Computed values

Q: What does rev-vdW-DF2//r2SCAN+rVV10 give for the reaction MoOCl4 → MoOCl3* + Cl* at a full inhibitor layer of trimethoxy(propyl)silane (bound by Si(nPr)(OMe)3 → SiC5H13O2* + CH2O* + ½ H2; 2.0 per nm²), less one molecule per cell, on pristine W(110) (simulation cell cross-section 1.48 nm²) (remark: not checked against measurements; an unconfirmed saddle; other bonds change too; the reference layer relaxed to a lower form)?
A: The TS energy relative to separated reactants is -5.74 eV and the activation energy from the adsorbed state is 0.11 eV.

Task: estimate the ωB97M-V//ωB97X-D3(BJ) result for the gas-phase dissociation As(SiMe3)Cl2⁺ → AsCl2 + SiMe3⁺ (remark: not checked against measurements).
Answer: dissociation energy at 0 K 0.63 eV